DFT-r2SCAN run on Ag2HgSiS4 (Pmn21), (001) plane strained biaxially by -3% finished: E_onset (α = 10 μm⁻¹) = 2.435 eV, reflectance at 589 nm = 25.31 %, real part of the complex refractive index at 589 nm = 2.995, extinction coefficient at 589 nm = 0.279, real part of the complex refractive index at 193 nm = 2.152, extinction coefficient at 193 nm = 1.597
rev-vdW-DF2 run on Ga3AlSe3S (P3m1), at 3 gigapascals finished: E_onset (α = 10 μm⁻¹) = 2.709 eV, reflectance at 589 nm = 29.60 %, real part of the complex refractive index at 589 nm = 3.385, extinction coefficient at 589 nm = 0.067, real part of the complex refractive index at 193 nm = 1.987, extinction coefficient at 193 nm = 2.449
LAK run on xenon (Fmmm) finished: E_onset (α = 10 μm⁻¹) = 7.150 eV, reflectance at 589 nm = 3.504 %, real part of the complex refractive index at 589 nm = 1.461, extinction coefficient at 589 nm = 0.000, real part of the complex refractive index at 193 nm = 1.745, extinction coefficient at 193 nm = 0.011; vs experimental value: Xe (solid, Fm-3m): refractive index 1.443 (at 546.1 nm, solid at the triple point)
DFT-HSE06 run on KRbU2O6 (Fm-3m), uniaxially strained by +3% along [111], zero transverse strain (remark: doubtful: the result may have an error that comes from the set-up or the analysis) finished: E_onset (α = 10 μm⁻¹) = 5.935 eV, reflectance at 589 nm = 11.19 %, real part of the complex refractive index at 589 nm = 2.006, extinction coefficient at 589 nm = 0.000, real part of the complex refractive index at 193 nm = 2.815, extinction coefficient at 193 nm = 0.593
DFT-PBEsol run on BAl2N2As (P3m1) finished: E_onset (α = 10 μm⁻¹) = 3.241 eV, reflectance at 589 nm = 23.31 %, real part of the complex refractive index at 589 nm = 2.867, extinction coefficient at 589 nm = 0.031, real part of the complex refractive index at 193 nm = 2.729, extinction coefficient at 193 nm = 1.622
DSH run on BeHg3S4 (P-43m), at 2 gigapascals finished: E_onset (α = 10 μm⁻¹) = 2.822 eV, reflectance at 589 nm = 23.89 %, real part of the complex refractive index at 589 nm = 2.893, extinction coefficient at 589 nm = 0.222, real part of the complex refractive index at 193 nm = 2.671, extinction coefficient at 193 nm = 1.050
DFT-HSE06 run on LiMnO4 (Cmcm) finished: E_onset (α = 10 μm⁻¹) = 3.168 eV, reflectance at 589 nm = 15.72 %, real part of the complex refractive index at 589 nm = 2.314, extinction coefficient at 589 nm = 0.000, real part of the complex refractive index at 193 nm = 1.467, extinction coefficient at 193 nm = 1.235
DFT-PBEsol run on Cs2TiF2Cl4 (C2/m) finished: E_onset (α = 10 μm⁻¹) = 2.616 eV, reflectance at 589 nm = 11.68 %, real part of the complex refractive index at 589 nm = 2.038, extinction coefficient at 589 nm = 0.001, real part of the complex refractive index at 193 nm = 1.685, extinction coefficient at 193 nm = 0.149